Formula; Symmetry; Case; expt.; Functional; Remark; Result
orthorhombic In4B3P7; Imm2, orthorhombic; -; -; r2SCAN; -; "density 4.497 g/cm³; mean NN distance 2.171 angstrom; a-axis lattice constant 3.665 angstrom; b-axis lattice constant 25.67 angstrom; unit-cell edge length c 5.562 angstrom; In-site bond length averaged over the 4 nearest neighbours 2.514 angstrom"
cubic HfTaIr6; Fm-3m, cubic; -; -; SevenNet-0 (machine-learned potential); -; formation enthalpy -0.75 eV atom⁻¹
rhombohedral ordered Mg0.5Cd0.5Se; R-3m, rhombohedral; -; -; WC; -; calculated energy band gap 0.54 eV
orthorhombic MgCdHg2Te4; Pmm2, orthorhombic; -; -; PBEsol; -; formation enthalpy -0.36 eV atom⁻¹
tetragonal NaHO; P4/nmm, tetragonal; -; -; LC-ωPBE; -; "calculated direct gap E_g,dir 10.88 eV; median energy of optical transitions 19.00 eV"
rock-salt NbC; Fm-3m; +1.6% biaxial strain in the (110) plane, other dimensions held; -; MEAM (force field); -; "strain energy per atom 14.39 meV per atom; half-trace of the in-plane stress tensor (compression negative) 11.71 GPa"
cubic HgCl2; Fm-3m, cubic; -; -; rVV10; -; "mean density of states in a window of roughly ±0.2 eV centred on E_F 0.191 states/eV per atom; average Fermi velocity 1.841 10⁵ m/s"
monoclinic ordered PdGe0.5Si0.5; P2_1, monoclinic; -; -; LAK; -; mean density of states in a window of roughly ±0.2 eV centred on E_F 0.267 states/eV per atom
Pb4S2SeTe; I-42m; -; -; MS0; -; formation enthalpy -0.26 eV atom⁻¹
tetragonal Rb2IrCl2Br4; I4/mmm, tetragonal; -; -; BLYP; doubtful: the smearing may have much effect on the result; "mean density of states in a window of roughly ±0.2 eV centred on E_F 0.936 states/eV per atom; spin polarisation in the vicinity of the Fermi level -29.64 %; maximum local spin moment 0.336 μ_B"
cubic Ag3PO4; P-43m, cubic; -; -; HSE06; -; calculated direct gap E_g,dir 2.923 eV
rhombohedral ZnSe; R3m, rhombohedral; -; ZnSe (F-43m): Debye temperature = 273 K; r2SCAN; -; θ_D from elastic constants 278.7 K